Calculated properties

Calculations on an H atom (neighbours In at 1.88 Å (which has 4 O), In at 2.01 Å (5 O), In at 2.15 Å (5 O); nearest O at 2.45 and 2.54 Å) at an O vacancy with one H 3.5 Å away (charge 0; as H on metal; the missing O was bonded to 3 In; the metals nearest to the vacant site are In at 2.0 Å, In at 2.3 Å, In at 2.5 Å, In at 2.8 Å and Zn at 3.4 Å) in non-crystalline In–Ga–Zn oxide with [In]:[Ga]:[Zn] = 5:1:6 with r²SCAN (remark: a learned potential made the glass; it may ionize in a larger cell; this form is never the stable one in HSE06) yield a N$_s$↑ − N$_s$↓ in the atom's PAW sphere of 0.006 electrons. With r2SCAN+rVV10, we obtain for the band of the symmetric C-H stretch of CH3 bonded to Si (3 modes per cell) at the reacting site after the step SiMe3Cl → SiMe3* + Cl* on clean TiN(100) slab (cell area 1.2 nm²) (remark: such values missed their lab check in r2SCAN+rVV10; the product may have lower forms) a harmonic vibrational frequency of the band's lowest mode of 2959 1/cm and a maximum harmonic wavenumber among the band's modes of 2984 1/cm. With r2SCAN+rVV10, we obtain for diamond(100)-(2×1), with one H on each dimer atom, after adsorbing 1.0 O per nm² (1.01 nm² surface cell) (remark: a rebuilt layer, which a real surface needn't reach) a number of cleaved back bonds in the supercell of 1. With PBEsol on r2SCAN+rVV10 geometries, we obtain for (001)-oriented polar orthorhombic Hf$_{0.5}$Zr$_{0.5}$O$_2$ (space group Pca2_1) between short-circuited (110)-oriented tungsten electrodes (8 cation planes thick, ordered alloy, bcc W strained to fit the film, single domain, polarization counted from cubic fluorite, with Ga in place of all the outermost cations and 1/2 O removed for each outermost cation at its top interface, polarized away from the top interface) (remark: not checked against measurements; an interface reacted) a Φ$_n$(top interface) − Φ$_n$(stoichiometric top interface) of 1.26 eV. Calculations on initially bare 4H-SiC(11$\bar{2}$0) after adsorption of 18.6 H per nm² (1.07 nm² surface cell) with r2SCAN+rVV10 (remark: a rebuilt layer, which a real surface needn't reach; from a provisional projection) yield an avg. ICOHP (C–Si back bonds, intact), before modification, surface C binding 1 added H of -8.38 eV and an avg. ICOHP (C–Si back bonds, intact), after modification, surface C bound to 1 added H of -7.27 eV. Calculations on a titanium dopant on an aluminum site in Ru$_2$Al$_3$ (I4/mmm, #139) (energetically preferred site among the inequivalent ones) with r²SCAN yield a Bader charge on Ti of 1.49 e, a local magnetic moment on Ti of 0 μ_B, a relaxation volume ΔV$_{rel}$ of 2.3 Å^3, a minimum Ti-Ru distance of 2.66 Å and a minimum Ti-Al distance of 2.80 Å. With r²SCAN, we obtain for Ar trapped at a vacancy in Al (Fm-3m) (Ar next to 12 Al) (remark: rough, from a coarse k-mesh) a relaxation volume ΔV$_{rel}$ of 16.8 Å^3. Calculations on the etch step (*Si)(*SiH)2Si• + PF5(g) → (*Si)(*SiH)2SiF + PF4(g) (the dangling bond taking F from PF5) on H/Si(110) at a coverage of one H on every top-layer Si atom (1.25 nm² surface cell) with HSE06-D3(BJ)//r2SCAN+rVV10 (remark: its k-points omit Γ, so the gap may be too wide) yield a calculated E$_{gap}$ (thin slab, incl. surface states, before reaction) of 1.57 eV, an E$_{HOMO}$ (slab, before reaction, vs. vacuum) of -5.28 eV, an E$_{LUMO}$ − E$_{vac}$ of the slab before reaction of -3.71 eV, a calculated band gap of the thin slab at the transition state, including surface states of 1.50 eV, a calculated thin-slab E$_{gap}$ incl. surface states after reaction and desorption of any volatile product of 2.51 eV and an E$_{HOMO}$ − E$_{vac}$ of the slab (after the step, any gaseous product desorbed) of -5.69 eV. With rev-vdW-DF2//r2SCAN+rVV10, we obtain for the reaction O-Zr(C5H5)(NMe2)2* + H2O → O-Zr(C5H5)(NMe2)(OH)* + HNMe2 (co-reactant's ligand exchange; following O-H* + ZrCp(NMe2)3 → O-Zr(C5H5)(NMe2)2* + HNMe2; the grafted Zr is bonded to one O of the surface; one surface proton has also moved) on amorphous Ta$_2$O$_5$ with 4.7×10¹⁴ OH/cm² (1.27 nm² surface cell) (remark: not checked against measurements; one patch of a glass that a learned potential made; other bonds change too; the starting surface has a lower form) a ΔE$_{rxn}$ from the separated reactants to the separated products of -1.45 eV, a pre-desorption reaction energy, from separated reactants to adsorbed products of -2.07 eV and a desorption energy of the gas-phase product of 0.62 eV. Calculations on an O atom (bonded to 2 In and 2 Ga at 1.99 to 2.23 Å) in a-In-Ga-O (cation ratio In:Ga = 1:1) (defect-free quenched configuration #7) with r²SCAN (remark: such values missed their lab check; a learned potential made the glass) yield a NQCC C_Q for ¹⁷O of 1.99 MHz and an EFG asymmetry parameter η of 0.80. With harmonic transition-state theory on r2SCAN+rVV10//rev-vdW-DF2, we obtain for the reaction IrCl(CO)3* → Ir(CO)3* + Cl* on Si-terminated IrSi(011) (axes b < a < c) precovered with 10.2 H per nm² (1.57 nm² cell) (remark: the same calculation in rev-vdW-DF2 missed its lab check on clean surfaces' barriers; the layer rearranges into a higher form than its reference, and a lower one may exist; any barrier to entering the layer is left out; may be too fast, as any rise to the separated fragments isn't counted) a log10 of the reactive sticking probability at 300 °C, assuming no blocking by the layer of 0.0. Calculations on an O atom (neighbours Zn at 1.86 Å (which has 3 O), Ga at 1.90 Å (4 O), Ga at 1.90 Å (4 O); 3.92 Å from the defect) at an O vacancy (charge +2; the missing O was bonded to 2 Ga and 1 Zn; nearest metals Ga at 2.0 Å, Ga at 2.3 Å, Zn at 2.5 Å, Ga at 3.1 Å and Ga at 3.4 Å) in a-Ga-Zn-O (cation ratio Ga:Zn = 2:1) with LAK ΔSCF on r2SCAN geometries (remark: not checked against measurements; a learned potential made the glass; includes a lasting rearrangement of the glass; without the cell's charged background, about 0.2 eV higher per unit of positive charge) yield a ΔBE(O 1s) relative to the O mean in the defect-free film of 0.65 eV. Calculations on Li on Mg's site in MgO (Fm-3m) (charge +1, spin 1, about Cs symmetry, nucleus: O with 6 Mg at 2.08 to 2.14 Å, 2.95 Å from the atom with the most spin, mean of 2 alike) with HSE (remark: HSE06, which gave the structure, may spread the hole too far) yield a smallest-magnitude principal value of the ¹⁷O hyperfine tensor of 2.27 MHz, an intermediate-magnitude principal value of the ¹⁷O hyperfine tensor of 2.40 MHz, an oxygen-17 hyperfine interaction tensor eigenvalue farthest from zero of -8.56 MHz and a core-polarisation term of the isotropic ¹⁷O HFCC of 3.03 MHz. With all-electron r2SCAN ΔSCF on r2SCAN+rVV10 geometries, we obtain for an O atom (bonded to H and Si) of gaseous hydroxytrimethylsilane (SiMe3(OH)) (gas phase, single molecule) an O 1s CLS relative to O coordinated to 2 H in an isolated H$_2$O molecule of -1.77 eV. With rev-vdW-DF2, we obtain for the splitting of adsorbed SiCl$_2$F into adsorbed SiClF and one chlorine adatom on the silicon-terminated (210) face of HfSi (axis lengths b < c < a) a silicon-chlorine distance in the activated complex (bond being broken) of 2.98 Å, a modulus of the imaginary harmonic frequency of the transition structure on a rigid slab of 67 1/cm, a net Bader charge of the adsorbate at the transition state of -0.95 e and a zero-point vibrational energy correction to the forward reaction barrier of -0.01 eV. With r2SCAN+rVV10//rev-vdW-DF2, we obtain for the transfer of one hydrogen atom from CH$_3$OH* to the surface, leaving CH$_3$O*, on Ir(111) initially covered with 1.9 EtCp groups/nm² (surface cell area 1.61 nm²) (remark: the same calculation in rev-vdW-DF2 missed its lab check on clean surfaces' barriers) an activation energy (E$_a$) relative to the adsorbed reactant state of 0.59 eV and a reverse barrier height, E$_b$,rev, from products at infinite separation on the surface of 0.52 eV. Calculations on gaseous Mg2(C8H11N2)2(tBu)2 in the saturated vapor over solid Mg2(C8H11N2)2(tBu)2 (C8H11N2 has SMILES CC(C)N=Cc1ccc[n-]1) (crystalline molecular solid, P$\bar{1}$ symmetry, primitive-cell Z = 1) with PBE0-D4//rev-vdW-DF2 (remark: the same calculation in rev-vdW-DF2 missed its lab check on differences between like compounds; melting and decomposition are ignored; this method overstates metal-organics' vapor pressures, on average over tenfold) yield a vapor mole fraction y$_i$ at P$_{sat}$ = 1 Torr of 0.73. With DFT-LDA, we obtain for cation-codoped polar orthorhombic Hf$_{0.5}$Zr$_{0.5}$O$_2$ containing Sc (12.5% of cation sites) and Mo (6.25% of cation sites) (stress-free, one Hf$_{13}$Zr$_{13}$Sc$_4$Mo$_2$O$_{64}$ SQS, monodomain, 1 = long axis, 3 = polarization direction with fluorite as the nonpolar reference) (remark: not checked against measurements) an elastic stiffness constant C$_{11}$ of 363 GPa, an elastic stiffness constant C$_{22}$ of 374 GPa, an elastic stiffness constant C$_{33}$ of 369 GPa, an elastic stiffness constant C$_{23}$ of 124 GPa, an elastic stiffness constant C$_{13}$ of 110 GPa and an elastic stiffness constant C$_{12}$ of 140 GPa. Calculations on Sr on Zr's site in PbZrO3 (Pbam) with r2SCAN with HSE06 band edges (remark: the host's gap is unsure; the carriers probably lie mostly on the host's atoms) yield an E(0/2-) - E$_{VBM}$ of 0.81 eV and an E$_{CBM}$ - E(0/2-) of 3.05 eV. Calculations on an H atom (of a hydroxyl; nearest O at 0.968 and 2.51 Å; its O has Zn at 2.05 Å (which has 4 O), Ga at 2.19 Å (5 O), Zn at 2.19 Å (5 O)) at interstitial H (charge -1; as a hydroxyl; nearest metals Zn at 2.5 Å, Zn at 2.6 Å, Ga at 2.7 Å, Zn at 2.7 Å and Ga at 2.7 Å) in a-Ga-Zn-O (cation ratio Ga:Zn = 1:2) with HSE06 on r2SCAN geometries (remark: such values missed their lab check, which had only other elements; a learned potential made the glass; metals trap two of the electrons, and in HSE06 such forms are almost never as stable as charge +1; includes a lasting rearrangement of the glass) yield a C_Q (e²qQ/h) of ²H of 0.298 MHz and an EFG asymmetry parameter η of 0.04. With DFT-LDA, we obtain for the polar Pca2₁ phase of Hf$_{0.5}$Zr$_{0.5}$O$_2$ doped with N on 3.12% of anion sites and compensated by vacancies on 1.56% of O sites (biaxially strained (0%) (001) film, single Hf$_{16}$Zr$_{16}$O$_{61}$N$_2$ SQS, coherent polarization reversal through the tetragonal structure) (remark: the same calculation in r2SCAN+rVV10 missed its lab check; the tetragonal structure is distorted; real films switch at far lower fields) an intrinsic coercive field for forward switching, from the steepest slope of the energy path of 13.7 MV/cm and an intrinsic coercive field from the maximum slope of the switching path, backward of 10.5 MV/cm. With RPBE//r2SCAN+rVV10, we obtain for the etch step (*Ge)(*GeH)2GeH + HCl(g) → (*GeH)2GeHCl + *GeH (HCl breaking the Ge-Ge back bond) on H/Ge(110) at a coverage of one H on every top-layer Ge atom (1.36 nm² surface cell) (remark: r2SCAN+rVV10 missed its lab check on barriers) a barrier height ΔE‡ above the adsorbed pre-reaction complex of 2.12 eV, an E(TS) − E(separated reactants) of 2.17 eV, an E$_a$ (reverse) of 1.92 eV and a ΔE‡_overall (maximum of E$_j$ − E$_i$ with state j after state i) of 2.17 eV. With HSE06-D3(BJ)//r2SCAN+rVV10, we obtain for the reaction Hf* + 4 F* + 2 H(Me2amd)(g) → Hf vacancy + HfF2(Me2amd)2(g) + 2 HF(g) (Me2amd = N,N'-dimethylacetamidinate) at a top Hf atom (originally bonded to 6 F) on amorphous HfF$_4$ (a-HfF$_4$) (1.39 nm² surface cell) (remark: r2SCAN+rVV10 missed its lab check on which materials etch; one site of one small amorphous model) an overall reaction energy per atom removed of 3.25 eV. Calculations on the reactant complex of the gas-phase abstraction by CH$_3$ from Nb(N(CH$_3$)$_2$)5, giving Nb(CH$_3$NCH$_2$)(N(CH$_3$)$_2$)4 and CH$_4$ (S = 1/2) with ωB97X-D3(BJ) yield a C-H bond length (bond that breaks during the reaction) of 1.10 Å, a bond order (Mayer) of the C–H bond broken on going from reactants to products of 0.95, a C–H separation for the bond created by the reaction of 2.85 Å and a Mayer bond order of the C–H bond formed in the reaction of 0.00.